Simulation summary

NiAuSn3 [P21/c], (100) surface, 13.1 Å film / HSE06 (remark: doubtful: it includes the strain energy of another functional's geometry) / surface energy σ 0.40 J/m^2
Cu₆InO₈ [I4/mmm], nitrogen atom occupying an oxygen lattice site (N_O), site fraction 1/16 / LDA / electronic DOS in a window of about ±0.4 eV centered on the Fermi energy 0.445 states/eV per atom